formula & symmetry & functional & result \\
\hline
Ca2NI & #194 & DFT (r2SCAN) & total magnetic moment per atom 0.00 μB/atom \\
Pb2BaSb2As2 & #166 & r²SCAN with spin-orbit coupling & E_inv (r2SCAN, negative for inverted bands) -0.45 eV \\